crystal, functional, shortest Ga-Ga distance [Å], shortest Ga-O distance [Å], shortest O-O distance [Å]
twin boundary parallel to (4̄01) in β-phase Ga₂O₃, DFT (r2SCAN), 2.95, 1.80, 2.55